DFT results

Task: estimate the r2SCAN meta-GGA result for baddeleyite-type NbNO.
Answer: mean distance from Nb to its 7 nearest neighbours 2.096 Å

Q: What does r2SCAN meta-GGA give for SrNbF7 (P21/m)?
A: The mean distance from Nb to its 7 nearest neighbours is 1.960 Å.